DFT results

Task: estimate the DD-PBE0 on HSE06 geometries result for Ga on Si's site next to Ga on Si's site in α-quartz SiO2 (P3221) (charge -1, spin 1/2, about C1 symmetry, nucleus: Si with 4 O at 1.58 to 1.63 Å, 3.62 Å from the atom with the most spin) (remark: the isotropic part lacks core polarization).
Answer: isotropic ²⁹Si hyperfine coupling a 0.87 MHz and axial ²⁹Si hyperfine coupling b (A∥ = a + 2b) -0.31 MHz

Task: estimate the RPBE ΔSCF on r2SCAN+rVV10 geometries result for a C atom (in CO; bonded to O, and to 3 Mo of the surface) of the adsorbed product of the step CCTBA → CO* + C11H10Co2O5* (CCTBA dissociates at its Co-C bond) on bare Mo(110) surface (surface concentration Γ = 0.89 nm⁻²) (remark: its lab check passed, but had no case like this; the product may have lower forms).
Answer: core-level C 1s binding energy (from the Fermi level, calibrated to one measured line) 284.53 eV

Q: What does HSE06 on r2SCAN+rVV10 geometries give for hexagonal wurtzite GaN having Mg on 18.8% of its cation sites and compensating vacancies on 6.25% of its N sites (zero stress, one Ga39Mg9N45 SQS supercell, coherent switching path through the planar layered-hexagonal structure) (remark: not checked against measurements; a structure wasn't relaxed in its final electronic state; a structure has almost no gap, so the k-mesh may be too coarse)?
A: The switching barrier is 341.0 meV per formula unit.

Q: What does DFT (r2SCAN) give for N hopping between interstitial positions in molybdenum phosphide (P-6m2, hexagonal) (N adjacent to 1 P and 2 Mo at the highest saddle for diffusion parallel to the (001) plane)?
A: The shortest N-P distance is 1.68 Å, the shortest N-Mo distance is 1.92 Å, the distance of N from the nearest ideal P site is 1.47 Å and the length of N's hop is 2.01 Å.

Task: estimate the harmonic transition-state theory on optB88-vdW//rev-vdW-DF2 result for Si3H8(ads) → SiH3SiH2SiH2(ads) + H(ads) on Mo3Si(110) (Si termination, I precoverage 5.9 nm⁻²) (A = 1.35 nm²) (remark: the same calculation in rev-vdW-DF2 missed its lab check on clean surfaces' barriers; the barrier may be far too high, as the top wasn't joined to the reactant; getting through the layer probably has a higher barrier; no saddle, as the path falls straight to the products).
Answer: log10 of the backward rate constant in s⁻¹ (300 °C, per site at unit coverages) 9.5 and log10 of the reaction probability per collision from the gas (300 °C, if the layer doesn't block it) -9.9

Task: estimate the PBEsol ΔSCF on r2SCAN+rVV10 geometries result for an O atom (bonded to C and Si; one of 3 alike) of intact adsorbed Si(OEt)4 on bare Ge(100), with buckled dimers (p(2×2)) (coverage 0.78 per nm²) (remark: its lab check passed, but had no case like this).
Answer: core-level O 1s binding energy (from the vacuum level of the adsorbate-free surface, calibrated to one measured line) 537.66 eV

Task: estimate the r2SCAN+rVV10 result for a shorted capacitor of polar (Pca21) ZrO2 (111) between Ru(0001) electrodes (6 cation planes thick, hcp Ru strained to fit the film, abrupt single-domain model, polarization counted from cubic fluorite, polarized from bottom to top, with one O vacancy just under cation plane 6 from the bottom (by its place in the cubic fluorite), on a site that is threefold in the bulk, one per 46 Å², neutral cell) (remark: not checked against measurements).
Answer: vacancy formation energy (relative to O2 at 0 K, uncorrected) 4.99 eV, number of electrons that the defect gives the bottom electrode's own atoms (Bader) 0.09 and number of electrons that the defect gives the top electrode's own atoms (Bader) 0.52

Q: What does collision-limit rate theory on PW6B95-D3(BJ)//ωB97X-D3(BJ) give for the gas-phase protolysis Rh(hfac)(CO)2 + (CH3)3CNH2 → Rh((CH3)3CNH)(CO)2 + Hhfac (Hhfac: hexafluoroacetylacetone (enol), hfac: hexafluoroacetylacetonate) (remark: the same calculation in ωB97M-V missed its lab check on rates; no saddle was found, and the real rate may be far lower)?
A: The log10 of an upper bound on the rate constant in cm³ molecule⁻¹ s⁻¹ (100 °C, high-pressure limit) is -29.4, the log10 of an upper bound on the rate constant in cm³ molecule⁻¹ s⁻¹ (200 °C, high-pressure limit) is -24.9, the log10 of an upper bound on the rate constant in cm³ molecule⁻¹ s⁻¹ (300 °C, high-pressure limit) is -22.0 and the log10 of an upper bound on the rate constant in cm³ molecule⁻¹ s⁻¹ (400 °C, high-pressure limit) is -19.9.

Task: estimate the optB88-vdW//rev-vdW-DF2 result for the reaction Mo(N(CH3)2)4* → Mo(N(CH3)2)3* + N(CH3)2* on Si-terminated tetragonal MoSi2(112) (remark: this method puts whole depositions too far uphill).
Answer: reaction energy (each species adsorbed separately) -2.32 eV

Task: estimate the RPBE at r2SCAN's lattice result for Al on La's site next to Y on La's site in hexagonal La2O3 (P-3m1) (charge 0, C1 but nearly Cs symmetry, local vibrational mode: the 3rd highest of 4) (remark: its lab check passed, but had no case like this).
Answer: harmonic wavenumber 637 cm-1

Q: What does DFT (r2SCAN) give for mode I cleavage on (10-10) in silicon carbide (P63mc, hexagonal) (6H polytype, a cut that shares one atomic plane's atoms between the two sides, with Si and C outermost on both sides) (remark: this cut was chosen for its relaxed work, and a flat one may break fewer bonds)?
A: The rigid separation energy (at a rigid opening of 0.15 Å) is 0.282 J/m², the rigid separation energy (at a rigid opening of 0.3 Å) is 0.929 J/m², the rigid separation energy (at a rigid opening of 0.45 Å) is 1.737 J/m², the rigid separation energy (at a rigid opening of 0.54 Å) is 2.250 J/m², the rigid separation energy (at a rigid opening of 0.6 Å) is 2.592 J/m² and the rigid separation energy (at a rigid opening of 0.8 Å) is 3.701 J/m².

Q: What does PBEsol on r2SCAN+rVV10 geometries give for an unsupported (111) nanosheet comprising 5 cationic layers of c-ZrO2 (Fm-3m) (with 1 adsorbed HF per face in a 45 Å² surface unit cell) (remark: not checked against measurements)?
A: The energy of the crystal that it was cut from relative to the bulk monoclinic (P21/c) phase is 143.3 meV per cation.